Calculated properties

When a Si vacancy with added 2 H near the interface of Si₄O₅N₂ on Si(001) (located in Si, interface 1 at a distance of 3.4 Å) is calculated with HSE06 (remark: one site in one model), the total spin magnetic moment (q = +2) is 0.00 μ_B.
When the reaction Ir(CH2CHCHCH2)(Cp)* → Ir(CH2CHCHCH2)* + (Cp)* on Ir(211) precovered with 7.7 O per nm² (simulation cell of 1.82 nm² in the surface plane) is calculated with RPBE//rev-vdW-DF2 (remark: the barrier may be too high, as the path starts above the reactants' lowest state; the clean surface was searched harder than the layer; DFT didn't follow the whole path; the clean surface's value is doubtful), the TS energy shift, covered minus clean surface, gas-referenced is 5.10 eV.
When an O atom (bonded to 1 In, 1 Ga and 1 Zn; 2.72 Å from the defect) at an O vacancy (charge +2; the missing O was bonded to 1 In and 3 Zn; nearest metals Zn at 2.0 Å, Zn at 2.0 Å, In at 2.4 Å, Zn at 2.5 Å and Zn at 2.9 Å) in In-Ga-Zn oxide (amorphous, 1:3:6 metal atomic ratio) is calculated with LAK on r2SCAN geometries (remark: such values missed their lab check; a learned potential made the glass), the ¹⁷O quadrupole coupling C_Q (eQV_zz/h) is 3.84 MHz.
When iridium incorporated on the nitrogen sublattice in tantalum mononitride (TaN) [P6̄2m] is calculated with r2SCAN, the Bader charge on Ir is -1.51 e, the magnetic moment on the Ir atom is 0 μ_B, the trace of the relaxation volume tensor is 16.8 Å³, the minimum Ir-Ta distance is 2.29 Å and the minimum Ir-N distance is 2.82 Å.
When Rh_Nb at the 1/2⟨111⟩ edge dislocation in niobium metal (Nb) [Im3̄m] (Burgers vector b = 1/2⟨111⟩, ξ = ⟨112⟩, glide on (110), linear defect density of 1 per 8.0 Å) is calculated with RPBE on PBEsol geometries (remark: the same calculation in r2SCAN missed its lab check in other metals), the defect–dislocation binding energy, positive for attraction is 0.18 eV.
We ran r2SCAN on an ordered alloy with Nb on 1 of 16 Mo sites in Mo [Im-3m] (neutral Mo15Nb cell of symmetry Pm-3m, in tension along [100], other stresses relaxed) and found that its elastic strain energy per atom under a tensile strain of 15% is 298.9 meV/atom and its elastic strain energy per atom under a tensile strain of 17.5% is 365.7 meV/atom.
We ran PBE0-D3(BJ)/SMD//B3LYP-D4 on the Sn-O bond-breaking step in wet etching of a tin-oxo resist by aqueous H₃PO₄ (cluster model Sn(OH)₃-OSn(OH)₂CH₃) (3 extra explicit H2O, [etchant] = 1 M, incoming ligand coordinates to the metal first) (remark: this method missed its lab check; includes the metal's uptake of water; the metal may hold too few waters; forms with a further bridge, which can be much lower, were left out) and found that its ΔGRC relative to isolated reactants (T = 25 °C) is -55.7 kJ/mol and its Gibbs free energy of the product complex relative to the separated reactants at 25 °C is -70.1 kJ/mol.
We ran RPBE on silicon dangling bond with two N neighbors and one O neighbor, near the interface between Si(001) and Si₂N₂O (3.4 Å into the amorphous Si2N2O from interface 2, total charge 0, reaction: Si• + HF → Si-F + H) (remark: one path at one site in one model; the released atom ends up bonded, not free; an end point may not be fully relaxed; the reactants have a lower arrangement; not checked against measurements) and found that its EIS relative to neutral DB + HF(g) is 0.83 eV.
When an O atom (bonded to 4 In; 3.73 Å from the defect) at an O vacancy holding one H (charge -1; as H on metal; the missing O was bonded to 1 In, 1 Ga and 2 Zn; nearest metals Zn at 1.6 Å, Ga at 1.7 Å, Zn at 2.0 Å, In at 2.6 Å and Zn at 3.2 Å) in In-Ga-Zn oxide (amorphous, 4:2:3 metal atomic ratio) is calculated with LAK on r2SCAN geometries (remark: such values missed their lab check; a learned potential made the glass; it may ionize in a larger cell; metals trap two of the electrons, and in HSE06 such forms are almost never as stable as charge +1), the ¹⁷O quadrupole coupling C_Q (eQV_zz/h) is 2.18 MHz.
When the recoil ejection of O from the surface of fluorinated m-ZrO₂(1̄11) slab with F coverage of 18.0 nm⁻² (1.33 nm² cell at 0 K, O with 3 O-Zr bonds to the surface lying 1.89 Å below the highest atom, kick at 25° from the outward normal and a random open azimuth) is calculated with r2SCAN molecular dynamics (remark: not checked against measurements), the estimated asymptotic outward kinetic energy of O for an initial recoil energy of 11.41 eV is 0.00 eV, the estimated asymptotic outward kinetic energy of O for an initial recoil energy of 12.04 eV is 0.29 eV and the estimated asymptotic outward kinetic energy of O for an initial recoil energy of 15.01 eV is 3.32 eV.
When Ga migration by the vacancy mechanism in MoSi2 [I4/mmm] (on Si's site, paired with a vacancy of Si) is calculated with optB86b-vdW on r2SCAN geometries (remark: the same calculation in r2SCAN missed its lab check; may not be converged with the cell's size), the diffusion activation energy at constant vacancy concentration is 0.68 eV.
We ran optB86b-vdW on r2SCAN geometries on Ag impurity in trimolybdenum silicide (Mo₃Si) [Pm3̄n] (chemical potentials bounded by the elemental phases or spontaneous vacancy formation, competing compounds not considered) (remark: the same calculation in r2SCAN missed its lab check; this route is in doubt) and found that its equilibrium Ea for Mo-vacancy-assisted diffusion from the ground-state site, Mo-rich is 5.56 eV and its activation energy for Mo-vacancy-mediated diffusion at equilibrium under Si-rich conditions, referenced to the most stable site is 3.53 eV.
We ran harmonic transition-state theory on rev-vdW-DF2 on the reaction Rh(acac)(cod)* → Rh(cyclo[CH2CH2CHCHCH2CHCHCH])(acac)* + H* on Rh(111) precovered with 5.7 CO per nm² (1.57 nm² cell, acac: acetylacetonate, cod: 1,5-cyclooctadiene) (remark: this method missed its lab check on clean surfaces' barriers; may be too fast, as any rise to the separated fragments isn't counted) and found that its lg(k_fwd/s⁻¹) at 200 °C is 6.8, its lg(k_fwd/s⁻¹) at 300 °C is 7.9 and its lg(k_fwd/s⁻¹) at 400 °C is 8.6.
We ran r2SCAN on aluminum incorporated on the nickel sublattice in dinickel silicide (Ni₂Si) [Pnma] (lowest of the nonequivalent sites, elemental-reference or zero-vacancy-energy bounds for the rich limits, equilibrium with other compounds disregarded) (remark: not checked against measurements) and found that its heat of solution of bulk aluminum at the Ni-rich limit is 0.75 eV and its heat of solution of bulk aluminum at the Si-rich limit is -0.04 eV.
When an H atom (neighbours Ga at 1.59 Å (which has 3 O), Zn at 1.96 Å (4 O); nearest O at 2.42 and 2.55 Å) at an O vacancy holding one H (charge -1; as H on metal; the missing O was bonded to 1 Ga and 3 Zn; nearest metals Ga at 1.7 Å, Zn at 1.8 Å, Zn at 2.3 Å, Zn at 2.6 Å and Zn at 3.1 Å) in non-crystalline Ga-Zn oxide of metal composition Ga:Zn = 1:5 is calculated with LAK on r2SCAN geometries (remark: such values missed their lab check, which had only other elements; a learned potential made the glass; it may ionize in a larger cell; metals trap two of the electrons, and in HSE06 such forms are almost never as stable as charge +1), the ²H QCC (C_Q) is 0.078 MHz and the quadrupole asymmetry parameter η is 0.10.
We ran r2SCAN on an additional molybdenum atom in the amorphous MgAl₂O₄ matrix (total cell charge 0, mean over cells of the lowest-energy site) (remark: this method missed its lab check; a learned potential made the glass) and found that its minimum interatomic distance to Mo is 2.08 Å.
We ran RPBE on a 4-atom Sn cluster on bare NiAl(110) (unreacted with the surface) (remark: the same calculation in r2SCAN+rVV10 missed its lab check) and found that its heaped or upright form energy, taken relative to the flat-lying form is 1.01 eV.
We ran r2SCAN on HSE06 geometries on a pair made of vanadium incorporated on the silicon sublattice and gallium incorporated on the silicon sublattice in 4H-carborundum (4H polytype, charge -1, spin 1/2, on the hexagonal site of Si and the quasi-cubic site of Si, about Cs symmetry, nucleus: Si with 4 C at 1.86 to 1.89 Å, 3.1 Å from the atom with the most spin, mean of 4 alike) and found that its net spin within the atom's Voronoi cell is 0.009 electrons.
When the product adduct in the gas-phase ligand-exchange reaction of Zr(CH₃)Cl₃ with Al(CH₃)₃ to give Zr(CH₃)₂Cl₂ and Al(CH₃)₂Cl (in the singlet electronic state) is calculated with ωB97M-V//ωB97X-D3(BJ) (remark: not checked against measurements), the 298 K enthalpy referenced to the isolated reactants is -62.6 kJ/mol.
We ran transition-state theory on RPBE on one adsorbed Pd atom on an Ni(100) substrate (remark: the same calculation in r2SCAN+rVV10 missed its lab check on barriers) and found that its per-path rate constant for hopping in the lowest-barrier direction at 25 °C is 50 s⁻¹, its per-path rate constant for hopping in the lowest-barrier direction at 100 °C is 7200 s⁻¹, its per-path rate constant for hopping in the lowest-barrier direction at 250 °C is 2.1e+06 s⁻¹ and its per-path rate constant for hopping in the lowest-barrier direction at 400 °C is 4.8e+07 s⁻¹.
When 3C-SiC (F-43m) with Se on 3.12% of the Si sites (1.5×10²¹ cm⁻³) (periodic array of neutral dopants, at the undoped r2SCAN lattice, site symmetry -43m, no spin-orbit coupling) is calculated with r2SCAN (remark: the same calculation in HSE06 missed its lab check; another form is close in energy, and other methods may prefer it), the calculated Eg(doped) − Eg(undoped), taken between host-like band edges is -0.070 eV.
When B on Mg's site next to Ti on Mg's site in MgO [Fm-3m] (charge +1, spin 1, about C1 symmetry, nucleus: B with 3 O at 1.39 to 1.40 Å and 3 Mg at 2.40 to 2.46 Å, part of the defect, 3.13 Å from the atom with the most spin) is calculated with HSE06 (remark: in a test radical the isotropic part was over 25% off the all-electron value), the ¹¹B Fermi contact term A_iso is 7.35 MHz and the dipolar hyperfine coupling T of ¹¹B (A∥ = a_iso + 2T) is 0.85 MHz.
We ran PBEsol on a perovskite-type CaTiO₃/CaHfO₃ superlattice with (111) interfaces (2 and 2 cation planes in turn, stress-free, space group Pc, pseudocubic axes a ≤ b ≤ c, single domain at 0 K and fixed strain) (remark: the same calculation in r2SCAN+rVV10 missed its lab check; r2SCAN+rVV10 overestimates undoped CaTiO3's permittivity) and found that its dielectric constant κ normal to the layers, averaged over the field range ±1 MV/cm is 60.1, its polarization induced by 1 MV/cm normal to the layers, in the stiffer sense is 5.23 μC/cm2, its stored energy density at 1 MV/cm applied perpendicular to the layers, stiffer field sense is 2.60 J/cm³, its ΔP at 1 MV/cm normal to the layers, softer sense is 5.24 μC/cm2 and its stored energy density at 1 MV/cm applied perpendicular to the layers, softer field sense is 2.60 J/cm³.
We ran HSE06 on an In-vacancy defect near the interface of pseudomorphically strained In₀.₅Ga₀.₅As on InP(001) (distance from interface 1 into In₀.₅Ga₀.₅As = 5.1 Å, 4 bonds to As) (remark: one site in one model; a metastable level; the defect moves or rebonds away from this site; this method missed its lab check) and found that its +3/+2 trap level above the In₀.₅Ga₀.₅As valence band edge is 0.28 eV, its (+3/+2) charge transition level below the CBM of In₀.₅Ga₀.₅As is 0.24 eV, its +3/+2 trap level above the InP valence band edge is 0.74 eV, its (+3/+2) charge transition level below the CBM of InP is 0.58 eV, its 0/-1 trap level above the In₀.₅Ga₀.₅As valence band edge is 0.31 eV and its (0/-1) charge transition level below the CBM of In₀.₅Ga₀.₅As is 0.21 eV.
We ran RPBE on rescaled rev-vdW-DF2 geometries on an adsorbed P atom on ZrSi₂(021) with Si termination (b > a > c, P at 1.6 atoms nm⁻², global-minimum site) (remark: the same calculation in rev-vdW-DF2 missed its lab check on pure metals) and found that its energy change on dissociating gaseous PH₃ into one P adatom and 3/2 H₂(g) (negative if energy is released) is -1.12 eV.
We ran HSE06 on a pair made of an oxygen interstitial defect and a platinum substitutional in elemental silicon (Si) (ground-state configuration in each charge state) and found that its (0/+) donor level above the valence band is 0.09 eV, its pressure dependence of the (+1/0) level above EV, d(ET − EV)/dP is -8 meV/GPa and its rate of change with pressure of EC − ET for the (+1/0) level is -10 meV/GPa.
We ran harmonic transition-state theory on r2SCAN+rVV10//rev-vdW-DF2 on the reaction Mo((CH3)3CN)2(N(CH3)2)2* → Mo((CH3)3CN)2(N(CH3)2)* + N(CH3)2* on Si-terminated Mo5Si3(110) (remark: the same calculation in rev-vdW-DF2 missed its lab check on barriers; the barrier may be far too high, as the top wasn't joined to the reactant; no saddle, as the path falls straight to the products) and found that its lg(k_fwd/s⁻¹) at 200 °C is 8.4, its lg(k_fwd/s⁻¹) at 300 °C is 9.0, its lg(k_fwd/s⁻¹) at 400 °C is 9.4, its log10 kb (s⁻¹ per site, unit coverages) at 300 °C is -2.1 and its log10 of the fraction of gas-phase collisions with the surface that lead to reaction at 300 °C is 0.0.
When an In atom (bonded to 6 O; 3.73 Å from the defect) at interstitial H (charge -1; as H on metal; nearest metals In at 1.9 Å, In at 1.9 Å, In at 3.2 Å, In at 3.2 Å and In at 3.5 Å) in non-crystalline In-Zn oxide of metal composition In:Zn = 5:1 is calculated with r2SCAN (remark: not checked against measurements; a learned potential made the glass; usually not the lowest form at this charge; includes a lasting rearrangement of the glass; without the cell's charged background, about 0.2 eV higher per unit of positive charge; with the core hole its sign may differ), the ΔEB(In 1s, initial state) with respect to the pristine-film In average is -0.16 eV and the In 1s BE shift (initial state only, same atom, defective minus pristine) is -0.03 eV.
When a B atom on the Si dangling-bond site, back-bonded to two Si and one O, near the SiO₂/Si(001) interface (located in Si, interface 1 at a distance of 1.3 Å) is calculated with HISS (remark: one site in one model; shallow levels aren't counted), the thermodynamically stable charge state across the entire band gap of Si is 0.00 e.
We ran binary-encounter-Bethe (BEB) theory on G0W0 levels//ωB97X-D3(BJ) on gaseous SiHEt3 (name: triethylsilane) (remark: this method missed its lab check) and found that its maximum total EI cross section is 22.3 Å².
When a neutral vacancy on the aluminum sublattice in Ru₂Al₃ [I4/mmm] is calculated with r2SCAN (remark: not checked against measurements), the formation energy referenced to bulk Al is 3.28 eV.
We ran HSE06 on cobalt incorporated on the zinc sublattice in ordered Mg₀.₅Zn₀.₅O [Pmc2₁] (ordered alloy) (remark: this method missed its lab check on levels) and found that its ZPL of the conduction-band-to-defect transition (initial charge state +1) is 2.30 eV, its relaxation energy for electron capture in charge state +1 is 1.04 eV, its ⟨ħω⟩ (e⁻ capture, initial q = +1) is 77 meV, its Huang–Rhys factor S (lower bound, electron capture, q = +1) is 13.6, its classical barrier height Eb for radiationless electron capture at defect charge +1 is 0.38 eV and its emission peak energy for radiative electron capture in charge state +1 is 1.26 eV.